gaseous CH2FCN, name: fluoroacetonitrile
functional: ωB97M-V//ωB97X-D3(BJ)
weight of C 2p AOs in the MO of the attached electron (strongly stretched anion): 52 %
weight of F 2p AOs in the MO of the attached electron (strongly stretched anion): 22 %
weight of N 2p AOs in the MO of the attached electron (strongly stretched anion): 22 %
root-mean-square radius of the extra electron's orbital in the much stretched anion: 1.8 Å

gaseous CHF2CN, name: difluoroacetonitrile
functional: ωB97M-V//ωB97X-D3(BJ)
remark: the ion is at best metastable
weight of C 2p AOs in the MO of the attached electron (strongly stretched anion): 45 %
weight of F 2p AOs in the MO of the attached electron (strongly stretched anion): 26 %
weight of N 2p AOs in the MO of the attached electron (strongly stretched anion): 22 %
root-mean-square radius of the extra electron's orbital in the much stretched anion: 1.8 Å